{"compound": "ordered AlSb0.5As0.5", "space_group": "P-4m2", "system": "O interstitial, an ordered alloy", "method": "r2SCAN+rVV10", "QTAIM charge of the O atom with the defect in the +1 charge state [e]": -1.62, "QTAIM charge of the O atom with the defect in the 0 charge state [e]": -1.78, "QTAIM charge of the O atom with the defect in the -1 charge state [e]": -1.78, "QTAIM charge of the O atom with the defect in the -2 charge state [e]": -1.80}